Calculated properties

Within r²SCAN ΔSCF, substitutional F on the O site next to substitutional Ti on the Hf site in monoclinic HfO2 (P21/c, no. 14) (charge +1, on the O site with 3 Hf at 2.04 to 2.14 Å, atom: F with 1 Ti at 2.14 Å, 2 Hf at 2.18 to 2.27 Å and 6 O at 2.48 to 2.76 Å, part of the defect) (remark: such values missed their lab check, which had only other elements) is found to have a F 1s XPS chemical shift vs. F on the O site (q = +1) of -0.50 eV, an initial-state component of the F 1s XPS chemical shift, referenced to fluorine substituting for oxygen in the +1 charge state of -0.38 eV and a final-state component of the F 1s CLS (vs. F_O with q = +1) of -0.12 eV.